Calculated properties

DFT (r2SCAN) predicts that Al4NPSb2 [#160] has a density of 3.741 g/cm³, a mean distance to the nearest neighbour of 2.301 Å, a lattice constant a of 3.936 Å, a lattice constant c of 39.34 Å and a mean distance from the Al site to its first shell of neighbours of 2.428 Å.
DFT (PBEsol) gives PbFeBa2F6 [#123] a density of 5.700 g/cm³, a mean distance to the nearest neighbour of 2.338 Å, a lattice constant a of 4.634 Å, a lattice constant c of 8.840 Å and a mean distance from the F site to its first shell of neighbours of 2.243 Å.
hybrid DFT (HSE06) gives Pb3S2Te [C2/m] (Immm order) a density of 7.695 g/cm³ and a mean distance to the nearest neighbour of 2.994 Å.
DFT (r2SCAN) predicts that trirutile-type nickel tantalate has a density of 8.421 g/cm³, a mean distance to the nearest neighbour of 1.990 Å, a lattice constant a of 4.731 Å, a lattice constant c of 9.103 Å and a mean distance from the Ni site to its 6 nearest neighbours of 2.076 Å. Experimentally, it has a = 4.7, c = 9.1 Å (trirutile).
DFT (r2SCAN) predicts that RhIn2 [Fm-3m] has a density of 8.747 g/cm³, a mean distance to the nearest neighbour of 2.737 Å, a lattice constant a of 6.321 Å and a mean distance from the Rh site to its 8 nearest neighbours of 2.737 Å.
DFT (PBEsol) gives CuEuAs [#189] a density of 8.402 g/cm³, a mean distance to the nearest neighbour of 2.740 Å, a lattice constant a of 6.832 Å, a lattice constant c of 4.260 Å and a shortest distance from Cu to another atom of 2.666 Å.
HSE06+D3 predicts that xenon (Xe) [#69] has a density of 2.765 g/cm³, a mean distance to the nearest neighbour of 4.515 Å, a lattice constant a of 4.712 Å, a lattice constant b of 7.905 Å, a lattice constant c of 16.93 Å and a shortest distance from Xe to another atom of 4.515 Å. As measured, Xe (fcc, Fm-3m) has a density of 3.78 g/cm³ (4 K).
DFT (r2SCAN) predicts that InAuCoSb [#2] has a density of 10.39 g/cm³, a mean distance to the nearest neighbour of 2.607 Å, a lattice constant a of 6.661 Å, a lattice constant b of 6.670 Å and a lattice constant c of 8.338 Å.
DFT (r2SCAN) predicts that Ag2BiAlSe4 [C2/m] has a density of 7.106 g/cm³, a mean distance to the nearest neighbour of 2.719 Å, a lattice constant a of 13.38 Å, a lattice constant b of 3.921 Å, a lattice constant c of 6.970 Å and a β of the conventional cell of 101.2 °.
DFT (r2SCAN) predicts that Mo3Nb3SiGe [#146] has a density of 8.814 g/cm³, a mean distance to the nearest neighbour of 2.565 Å, a lattice constant a of 7.080 Å, a lattice constant c of 8.687 Å and a mean distance from the Si site to its 12 nearest neighbours of 2.797 Å.
DFT (PBEsol) gives RbNaRuF6 [P312] a density of 3.259 g/cm³, a mean distance to the nearest neighbour of 2.066 Å, a lattice constant a of 5.718 Å, a lattice constant c of 5.822 Å and a mean distance from the Ru site to its 6 nearest neighbours of 1.926 Å.
DFT (r2SCAN) gives ordered Sn0.875Si0.125 [#115] a density of 5.374 g/cm³, a mean distance to the nearest neighbour of 2.765 Å, a lattice constant a of 4.539 Å, a lattice constant c of 12.88 Å and a mean distance from the Sn site to its 4 nearest neighbours of 2.800 Å.
rVV10 gives C16H22Br6F2P2Sn [P-1] a density of 2.329 g/cm³, a mean distance to the nearest neighbour of 1.389 Å, a lattice constant a of 7.700 Å, a lattice constant b of 8.756 Å, a lattice constant c of 10.74 Å and a mean distance from the P site to its 2 nearest neighbours of 1.409 Å.
DFT (PBEsol) gives SnLaSr2O [#123] a density of 5.797 g/cm³, a mean distance to the nearest neighbour of 2.728 Å, a lattice constant a of 5.064 Å, a lattice constant c of 5.014 Å and a mean distance from the Sr site to its 2 nearest neighbours of 2.532 Å.
DFT (r2SCAN) gives Cd2Ni3Cu3 [#47] a density of 9.499 g/cm³, a mean distance to the nearest neighbour of 2.609 Å, a lattice constant a of 3.626 Å, a lattice constant b of 3.752 Å, a lattice constant c of 7.601 Å and a mean distance from the Cu site to its 12 nearest neighbours of 2.638 Å.
hybrid DFT (HSE06) predicts that NaIn2Br3 [C2/c] (C2 order with 56% unlike pairs) has a density of 3.981 g/cm³, a mean distance to the nearest neighbour of 3.121 Å, a lattice constant a of 8.149 Å, a lattice constant b of 13.63 Å, a lattice constant c of 7.825 Å and a β of the conventional cell of 109.0 °.